## Pt2TiO6 (#136)
DFT (r2SCAN) results
net magnetization: 0.00 μ_B/atom

## Ag2CuSbTe4 (I-42m)
r²SCAN+rVV10 results
formation energy per atom: -0.01 eV per atom

## TmOs2Si2 (#139)
DFT (r2SCAN) results
line resistivity at 8 nm linewidth and 300 K (square cross-section, r2SCAN): 25.9 μΩ-cm

## Ge2AsS2 (#12)
r²SCAN, from the Fermi surface results
average plasma frequency: 2.81 eV

## CsNiO2 (P622)
r²SCAN+U results
D_calc: 4.69 g/cm^3
formation energy with respect to competing phases: 103 meV atom⁻¹

## ScHf2ZrN4 (#123)
DFT (r2SCAN) results
D_calc: 9.82 g/cm^3
formation energy with respect to competing phases: 29 meV atom⁻¹
E_coh per atom: 7.24 eV per atom
density of states at the Fermi energy: 0.25 per eV per atom

## GaGe2Si4As (#160)
DFT (r2SCAN) results
computed band-gap energy: 0.82 eV

## NaLa2BiSe2 (P-3m1)
r²SCAN with the gap of HSE06, with independent particles results
film extinction coefficient at 248 nm: 1.67
film n at 248 nm: 2.42

## MgCdSb4 (#22), temperature: 300, bands: hse06, carriers: holes, doping: 19
r²SCAN's bands fitted to HSE06's (with spin-orbit coupling) results
HSE06 band gap of the underlying bands, including spin–orbit coupling: 0.94 eV

## Cd2OS (#122)
DFT (r2SCAN) results
r2SCAN Boltzmann-transport lattice thermal conductivity κl along the best-conducting direction at 300 K: 5.40 W/(m·K)

## Sc2B2S(0001) surface (#187)
DFT (r2SCAN) results
surface formation energy: 1.62 J m⁻²

## PaAs (#225)
DFT (r2SCAN) results
resistivity–mean free path product: 25.1 10⁻¹⁶ Ω m²
resistivity times electron mean free path along the axis where the product is smallest: 25.1 10⁻¹⁶ Ω m²
ρ0λ along the worst transport axis: 25.1 10⁻¹⁶ Ω m²
net transport spin polarization along the majority-spin direction: 0.00 %

## B2 MgTl
r²SCAN, from the optical spectrum results
free-carrier plasma energy: 9.35 eV

## Mo2MnB2 (P4/mbm)
DFT (r2SCAN) results
incompressibility: 276 GPa

## Zn12GaAl3Sb8Te10(01-1) surface (#1)
DFT (r2SCAN) results
remark: may be polar
surface formation energy: 0.41 J m⁻²

## Pb2TeSe (#166)
r²SCAN+rVV10 results
cell volume per atom: 31.4 Å³ per atom

## Hf3Al3C5 (R3m)
DFT (r2SCAN) results
incompressibility: 210 GPa

## Zn4B6O12Se(110) surface (#217)
DFT (r2SCAN) results
surface formation energy: 1.14 J m⁻²

## NaGaTe2 (#33)
DFT (r2SCAN) results
high-frequency dielectric constant ε∞ (r2SCAN): 6.00

## BaRu2O8 (#70)
hybrid DFT (HSE06) results
computed band-gap energy: 1.35 eV

## NiP2 (Pnnm), spin-orbit: if heavy
DFT (r2SCAN) results
electrical resistivity of a square nanowire 8 nm wide at 300 K (r2SCAN, with any SOC correction): 46.2 μΩ-cm

## VO(AsO4) (#85), temperature: 300
Boltzmann equation in r²SCAN+rVV10 results
r2SCAN BTE lattice thermal conductivity at 300 K, averaged over x, y and z: 9.11 W/(m·K)
lattice thermal conductivity along the least conductive direction at 300 K (dispersion-corrected r2SCAN): 4.16 W/(m·K)
highest-to-lowest directional ratio of lattice thermal conductivity κl at 300 K obtained by solving the BTE with r2SCAN force constants: 2.78
mean fractional phonon linewidth ⟨Γ/ω⟩ at T = 300 K from vdW-corrected r²SCAN: 1.5 %
relative coherence contribution to the lattice thermal conductivity at 300 K (BTE, r2SCAN): 3.75 %

## MnRh2O4 (Pnma)
r²SCAN+U results
net magnetization: 0.00 μ_B/atom

## Ti4N3 (#65)
DFT (r2SCAN) results
net magnetization: 0.00 μ_B/atom

## Th2Ni2InBi (#122), temperature: 900, bands: hse06, carriers: electrons, doping: 19
AMSET without the carriers' screening of phonons (r²SCAN's bands fitted to HSE06's, with spin-orbit coupling) results
AMSET thermopower at n = 10¹⁹ cm⁻³ and T = 900 K: -79 μV K⁻¹
n-type PF_max at 900 K calculated with AMSET: 167.2 μW/(cm K²)
maximum n-type power factor along the best axis at 900 K (AMSET): 178.1 μW/(cm K²)
AMSET peak σS² along the most favourable axis divided by σS² along the least favourable axis at equal n-type doping and 900 K: 1.3
peak n-type ZT at 900 K with an assumed lattice thermal conductivity: 1.11

## CsGaOCl2 (#57)
hybrid DFT (HSE06) results
cell volume per atom: 28.0 Å³ per atom

## SiBAs (#44), temperature: 300, grain: 20
Boltzmann equation in r²SCAN results
r2SCAN BTE lattice thermal conductivity at 300 K, averaged over x, y and z: 127.39 W/(m·K)
r2SCAN BTE phonon thermal conductivity κph in the direction of poorest heat conduction at 300 K: 113.80 W/(m·K)
highest-to-lowest directional ratio of lattice thermal conductivity κl at 300 K obtained by solving the BTE with r2SCAN force constants: 1.34
mean relative phonon linewidth at 300 K (BTE, r2SCAN): 0.20 %
relative coherence contribution to the lattice thermal conductivity at 300 K (BTE, r2SCAN): 0.00 %
average lattice thermal conductivity at 300 K for a grain size of 20 nm (r2SCAN): 11.3 W/(m·K)

## SnGe2Si3 (#164)
DFT (r2SCAN) results
D_calc: 4.15 g/cm^3
formation energy with respect to competing phases: 87 meV atom⁻¹
E_coh per atom: 4.08 eV per atom

## YHfONS (#156)
DFT (r2SCAN) results
cell volume per atom: 15.2 Å³ per atom

## chalcopyrite-type CuPN2
DFT (r2SCAN) results
cell volume per atom: 9.6 Å³ per atom

## YZnPO (#129)
hybrid DFT (HSE06) results
formation energy per atom: -1.97 eV per atom

## CoRh2O4 (#11)
r²SCAN, with a whole hole results
full-core-hole (FCH) O 1s photoabsorption cross section at the lowest-energy peak: 1.291 Mb
O K-edge first-peak energy with a full core hole: 531.1 eV
first inflection point of the O K-edge with a full core hole: 530.3 eV
position of the most intense feature in the oxygen K-edge spectrum calculated with a full 1s hole: 531.1 eV